{"compound": "trigonal CGaHfTi", "space_group": "P-3m1", "method": "anisotropic Eliashberg theory in PBEsol", "Tc obtained by solving the anisotropic Eliashberg equations [K]": 0.0}
{"compound": "cubic LaY", "space_group": "Fd-3m", "method": "anisotropic Eliashberg theory in PBEsol", "Tc obtained by solving the anisotropic Eliashberg equations [K]": 6.4, "measured": "LaY (phase not stated): superconducting temperature = 1.7 K"}
{"compound": "PdSbAs", "space_group": "P213", "method": "anisotropic Eliashberg theory in PBEsol", "Tc obtained by solving the anisotropic Eliashberg equations [K]": 0.0}
{"compound": "cubic AlOSc3", "space_group": "Pm-3m", "method": "anisotropic Eliashberg theory in PBEsol", "Tc obtained by solving the anisotropic Eliashberg equations [K]": 0.2}
{"compound": "rhombohedral CNNb2", "space_group": "R-3m", "method": "anisotropic Eliashberg theory in PBEsol", "Tc obtained by solving the anisotropic Eliashberg equations [K]": 8.6}
{"compound": "LiRuP", "space_group": "P4/nmm", "method": "anisotropic Eliashberg theory in PBEsol", "Tc obtained by solving the anisotropic Eliashberg equations [K]": 0.0}
{"compound": "full-Heusler GaRu2Ti", "method": "anisotropic Eliashberg theory in PBEsol", "Tc obtained by solving the anisotropic Eliashberg equations [K]": 1.4}
{"compound": "TaVOs", "space_group": "P3m1", "method": "anisotropic Eliashberg theory in PBEsol", "Tc obtained by solving the anisotropic Eliashberg equations [K]": 0.0}
{"compound": "hexagonal HfN", "space_group": "P63/mmc", "method": "anisotropic Eliashberg theory in PBEsol", "Tc obtained by solving the anisotropic Eliashberg equations [K]": 0.2, "measured": "HfN (B1 (NaCl), Fm-3m): superconducting temperature = 8.8 K"}
{"compound": "orthorhombic ordered Mg0.5Cd0.5", "space_group": "Pmma", "method": "anisotropic Eliashberg theory in PBEsol", "Tc obtained by solving the anisotropic Eliashberg equations [K]": 0.0}
{"compound": "tetragonal MgScZr", "space_group": "P4mm", "method": "anisotropic Eliashberg theory in PBEsol", "Tc obtained by solving the anisotropic Eliashberg equations [K]": 1.7}
{"compound": "tetragonal SSiZr", "space_group": "I4/mmm", "method": "anisotropic Eliashberg theory in PBEsol", "Tc obtained by solving the anisotropic Eliashberg equations [K]": 0.1}
{"compound": "hexagonal CoNbP2", "space_group": "P63/mmc", "method": "anisotropic Eliashberg theory in PBEsol", "Tc obtained by solving the anisotropic Eliashberg equations [K]": 0.0}
{"compound": "tetragonal AlBe3Pd2Rh2", "space_group": "P4/mmm", "method": "anisotropic Eliashberg theory in PBEsol", "Tc obtained by solving the anisotropic Eliashberg equations [K]": 0.0}
{"compound": "Y2AsI2", "space_group": "P-3m1", "method": "anisotropic Eliashberg theory in PBEsol", "Tc obtained by solving the anisotropic Eliashberg equations [K]": 0.0}
{"compound": "tetragonal Li2TiZn3", "space_group": "P4/mmm", "method": "anisotropic Eliashberg theory in PBEsol", "Tc obtained by solving the anisotropic Eliashberg equations [K]": 0.7}